Simulation summary

## In4P3Sb [R3m]
r2SCAN meta-GGA results
enthalpy of formation: -0.30 eV/atom

## Ga3CuAs2Se2 [P-4m2], external pressure of 3 GPa
DFT-LDA results
lowest zone-center optical phonon frequency (negative if imaginary): 48.91 cm-1

## PbFCl-type lanthanum sulfofluoride
r2SCAN meta-GGA results
modulus of rigidity (Hill average): 47.54 GPa
E_VRH: 122.9 GPa
elastic stiffness coefficient c11: 162.7 GPa
elastic stiffness coefficient c12: 65.79 GPa
elastic stiffness coefficient c13: 72.84 GPa

## Pt5InGe [P4/mmm]
DFT (PBEsol) results
room-temperature resistivity: 17.7 μΩ·cm

## OsTaLiGe [F-43m]
r2SCAN meta-GGA results
average electron effective mass: 0.37 m0

## AlGaCu2Se3S [P1]
DFT (PBEsol) results
bulk modulus: 76 GPa

## Cd2Pd [I4/mcm], at the lattice parameters of PdIn2
rSCAN results
density of states within about 0.4 eV of the Fermi energy: 0.300 states/eV per atom

## InPdTi [P63/mmc]
SCAN+rVV10 results
atomic volume: 16.9 A^3/atom